First-principles data

Compound  Symmetry  Method  Remark  Formation energy [eV per atom]
Zr<sub>2</sub>Ti<sub>4</sub>MoN<sub>7</sub>  C2/m  MS0  doubtful: it includes the strain energy of another functional's geometry  -1.53
Ta<sub>6</sub>Mo<sub>3</sub>W<sub>2</sub>Co  Immm  PBEsol  -  -0.14
Sc6Cd5Si  Cmmm  PBEsol  -  -0.39
In<sub>6</sub>Ga<sub>2</sub>TeSe<sub>7</sub>  Cm  LDA  doubtful: it includes the strain energy of another functional's geometry  -0.44